Calculated properties

- InAsS (space group P21/m): r2SCAN+rVV10 (remark: doubtful: it includes the strain energy of another functional's geometry) energy of formation -0.50 eV per atom
- Zn2HgCdTe4 (space group P3m1, no. 156): PET-OMat-S (machine-learned potential) energy of formation -0.37 eV per atom
- Zr4WCr (space group P4/mmm): DFT-PBEsol lowest optical phonon at the zone centre (negative if imaginary) 51.36 cm⁻¹
- MgAg2GeTe4 (space group I-4, no. 82): DFT-HSE06 mean electron mass 0.13 electron masses
- ordered In0.2Al0.8N (space group Imm2, no. 44), (001)-plane biaxial strain: -1%: DFT-PBEsol energy relative to the unstrained cell 1.834 meV/atom, mean in-plane stress, positive in tension -2.542 GPa
- Sn3Co6Zr2Hf (space group Immm, no. 71): rVV10 net moment 0.51 μB per atom
- KSnH (space group Ama2), -2% biaxial strain in the (001) plane: DFT-HSE06 lattice constant a 4.570 Å, lattice constant b 12.88 Å, lattice constant c 5.622 Å, density 3.188 g/cm³, mean distance to the nearest neighbour 2.076 Å, shortest distance from Sn to its first shell of neighbours 1.801 Å
- Al2GaInP4 (space group P-42m, no. 111), uniaxial [001] strain of +1.6%: DFT-r2SCAN volume 21.7 Å³ per atom
- PdCuBa2Ge6 (space group Amm2, no. 38): DFT-r2SCAN lowest optical phonon at the zone centre (negative if imaginary) 78.25 cm⁻¹
- ordered KI0.5Br1.5 (space group C2/m, no. 12): DFT-HSE06 volume 43.8 Å³ per atom
- AgKO2 (space group C2/m, no. 12): DFT-r2SCAN volume 16.3 Å³ per atom
- CdFrI3 (space group Pm-3m, no. 221): PET-MAD-S 1.6 (machine-learned potential) shear modulus (Hill average) 11.21 GPa, Young's modulus (Hill average) 28.63 GPa, elastic constant C11 39.98 GPa, elastic constant C12 12.18 GPa, elastic constant C44 9.70 GPa, highest zone-centre vibration of the computed cell 108.7 cm⁻¹
- Ni2PtFeN (space group P4/mmm, no. 123): MACE-MPA-0 (machine-learned potential) (remark: not the ground state) energy of formation -0.11 eV per atom
- AlNi4Lu (space group F-43m, no. 216): DFT-PBEsol density of states within about 0.2 eV of the Fermi level 0.758 states/eV per atom, shear modulus (Hill average) 59.97 GPa, Young's modulus (Hill average) 160.6 GPa, elastic constant C11 231.6 GPa, elastic constant C12 133.7 GPa, elastic constant C44 68.66 GPa
- NiFeHfSi2 (space group I-4m2, no. 119), uniaxial [001] strain of -0.8%: DFT-PBEsol (remark: without LO-TO splitting) top optical phonon 535 cm⁻¹
- Al2In2Te3S3 (space group Cm, no. 8): rVV10 volume 28.7 Å³ per atom